Computed values

beta-silicon nitride, neutral H_i defect, supercell of 28 atoms, under nitrogen-rich conditions / GGA-PBEsol (remark: doubtful: it includes the strain energy of another functional's geometry) / defect formation energy: 3.23 eV
WRu in P-6m2, no. 187, neutral W_Ru defect, supercell of 36 atoms, under ruthenium-rich conditions / PET-OMAD-S (machine-learned potential) / defect formation energy: 0.57 eV
ThCu2Si2 in I4/mmm, no. 139, neutral Va_Cu defect, vs. pure elements, 25 atoms/cell / r²SCAN / defect formation energy: 0.95 eV
Sc2Zn2InGaO8 in Cm, no. 8, neutral Va_Sc defect (site 2 of 2), vs. pure elements, 28 atoms/cell / r²SCAN (remark: doubtful: it includes the strain energy of another functional's geometry) / defect formation energy: 12.27 eV
MgB2Si2 in P21/c, neutral Si-on-Mg antisite, 30-atom cell, from the pure elements / GGA-PBEsol / defect formation energy: 0.67 eV
CaYPS in Pmmm, neutral S vacancy, under -1.6% of biaxial strain in the (100) plane (on the ordered crystal's own axes), 32-atom cell, from the pure elements / PET-OMAD-S (machine-learned potential) / defect formation energy: 4.57 eV
ordered In0.5Al0.5N in P3m1, no. 156, neutral Va_In defect (site 1 of 3), vs. pure elements, 36 atoms/cell / r²SCAN / defect formation energy: 5.77 eV
cubic cobalt monogermanide, neutral Va_Co defect, supercell of 32 atoms, under germanium-rich conditions / PET-OMat-S (machine-learned potential) / defect formation energy: 0.19 eV